First-principles data

- Al$_{4}$Sb$_{3}$As (P$\bar{4}$3m), iodine dopant on an antimony site, an ordered alloy: r2SCAN+rVV10 distance from the I atom to its nearest neighbour, Al (charge 0) 2.80 Å, displacement of the I atom from the lattice site (charge 0) 0.05 Å